Calculated properties

LuCoGe2 (Cmcm)
functional: r2SCAN meta-GGA
net spin moment: 0.00 Bohr magnetons per atom

KLaRe2O6 (Pmma)
functional: r2SCAN meta-GGA
net spin moment: 0.00 Bohr magnetons per atom

NaLiO (P4/nmm)
functional: r²SCANh
net spin moment: 0.00 Bohr magnetons per atom

Sb4H3Cl9 (Pm)
functional: r²SCAN+D4
net spin moment: 0.00 Bohr magnetons per atom

KMn(SO4)2 (C2/m)
functional: r²SCAN+U
net spin moment: 0.00 Bohr magnetons per atom

K2Co3S4 (Ibam)
functional: r2SCAN meta-GGA
net spin moment: 0.00 Bohr magnetons per atom

TlAgCd2S4 (I-4)
functional: GGA-PBEsol
net spin moment: 0.00 Bohr magnetons per atom

LiCu2TaSe4 (P-42m)
functional: HSE06 hybrid DFT
net spin moment: 0.00 Bohr magnetons per atom

KPt4Ga8 (I4/m)
functional: GGA-PBE
net spin moment: 0.00 Bohr magnetons per atom

NaMn4O8 (C2/m)
functional: r2SCAN meta-GGA
remark: the magnetic order is undecided
net spin moment: 0.38 Bohr magnetons per atom

NiMn2O5 (P-1)
functional: GGA-PBE
net spin moment: 0.50 Bohr magnetons per atom

CoMn3Te4 (P-42m)
functional: r²SCAN+rVV10
remark: the magnetic order is undecided
net spin moment: 0.00 Bohr magnetons per atom

Gd2CrO4 (Cmce)
functional: r²SCAN+U
net spin moment: 0.00 Bohr magnetons per atom

NaNi2FeO6 (P-1)
functional: r2SCAN meta-GGA
net spin moment: 0.00 Bohr magnetons per atom

SrSO4·H2O (P32)
functional: r²SCAN+rVV10
net spin moment: 0.00 Bohr magnetons per atom

Sr2BC2N2(CN) (P1)
functional: r2SCAN meta-GGA
net spin moment: 0.00 Bohr magnetons per atom

As2Se2S (Cm)
functional: vdW-DF3-opt2
net spin moment: 0.00 Bohr magnetons per atom

Cr(SO4)F (C2/c)
functional: r²SCAN+U
net spin moment: 0.00 Bohr magnetons per atom

V2O5 (I213)
functional: r2SCAN meta-GGA
net spin moment: 0.00 Bohr magnetons per atom

(H3O)LiSO4 (R3)
functional: r²SCAN+rVV10
net spin moment: 0.00 Bohr magnetons per atom

RaIBr (Pnma)
functional: r²SCAN+rVV10
net spin moment: 0.00 Bohr magnetons per atom

Ca2LaH7 (Imm2)
functional: r²SCANh
net spin moment: 0.00 Bohr magnetons per atom

K9Y4Sb7 (R3m)
functional: r2SCAN meta-GGA
net spin moment: 0.00 Bohr magnetons per atom

MnGa2As3 (Imm2)
functional: r2SCAN meta-GGA
net spin moment: 0.67 Bohr magnetons per atom